- Co7Si18 (space group C2/m, No. 12): r2SCAN meta-GGA crystallographic density Dx 4.66 g/cc, decomposition energy (negative if stable) 83 meV per atom, cohesive energy 4.94 eV/atom, electronic density of states at the Fermi level N(EF) 0.28 per eV per atom
- AgBO2 (space group Cc, No. 9): r2SCAN meta-GGA crystallographic density Dx 4.38 g/cc, decomposition energy (negative if stable) 62 meV per atom